DFT results

r2SCAN+rVV10 predicts that the (21-31) surface of Ag3CdIn4 (space group R-3m) has a surface energy of 0.66 J/m².

r2SCAN+rVV10 predicts that PbCdSiS4 (space group Ama2) has a lattice thermal conductivity in its best direction at 300 K by the Boltzmann equation in r2SCAN of 0.69 W/(m K).

r2SCAN gives K2LiVO4 (space group Cmc21) a net moment of 0.00 μB per atom.

r2SCAN predicts that the (110) surface of Cs2TiMo3O12 (space group C2) has a surface energy of 0.22 J/m².

r2SCAN gives the (331) surface of LuRh2In (space group Fm-3m) a work function of 3.74 eV.

HSE06 predicts that LaAlS3 (space group Pnma) has a calculated least direct gap of 1.46 eV.

r2SCAN gives Cd3V2O8 (cadmium orthovanadate) (space group P21/c) a shear modulus of 25 GPa and a Young's modulus of 66 GPa.

r2SCAN gives LuPdCu3Sn (space group R3m) a volume of 15.7 Å³ per atom.

isotropic Eliashberg theory in r2SCAN predicts that In2AsSe (space group P4/mmm) has a superconducting temperature by isotropic Eliashberg theory of 0.2 K.

a fit to the RPA's screening (on r2SCAN's bands) gives Ga19P7Se13 (space group Cm) an inverse range of the screening of 1.20 Å⁻¹.

r2SCAN predicts that the (021) surface of HfZrN (space group Cmmm) has a surface energy of 2.08 J/m².

Boltzmann equation in the hybrid HSE06 predicts that Mg3BeS4 (space group I-42m) (temperature: 300) has a mean lattice thermal conductivity at 300 K by the Boltzmann equation in HSE06 of 23.55 W/(m K), a lattice thermal conductivity in HSE06 at 300 K in the worst direction of 21.9 W/(m K), a ratio of the best direction's lattice thermal conductivity to the worst's at 300 K by the Boltzmann equation in HSE06 of 1.11, a mean width of the phonons, as a share of their frequency, at 300 K by the Boltzmann equation in HSE06 of 0.61 % and a share of the lattice thermal conductivity that is tunnelling between modes at 300 K by the Boltzmann equation in HSE06 of 0.85 %.

r2SCAN gives Be12GeB6 (space group P1) a density of 2.68 g/cm³, an energy above competing phases of 74 meV/atom, a cohesive energy of 4.54 eV/atom and a states at Fermi level of 0.10 per eV per atom.

r2SCAN predicts that the (100) surface of TiTaO4 (space group Cmmm) has a work function of 4.14 eV.

r2SCAN+rVV10 predicts that the (100) surface of PbLa2Te4 (space group I-42d) has a surface energy of 0.51 J/m².

a search for other structures (r2SCAN+rVV10, from learned potentials' guesses) gives PHF4 (tetrafluorophosphorane) (space group Cmcm) a height above the crystal of the lowest other structure that a search finds of 0.0 meV per atom.